Calculated properties

HSE12 run on (11-20)-oriented rhombohedral AgCl surface [R3m], slab thickness = 6.3 Å (remark: doubtful: it includes the strain energy of another functional's geometry) finished: surface energy per unit area = 0.1 J/m2
DFT-PBEsol run on (001)-oriented tetragonal Pt2Cu surface [I4/mmm], slab thickness = 11.2 Å finished: density of states within about 0.2 eV of the Fermi energy = 1.437 states/eV per atom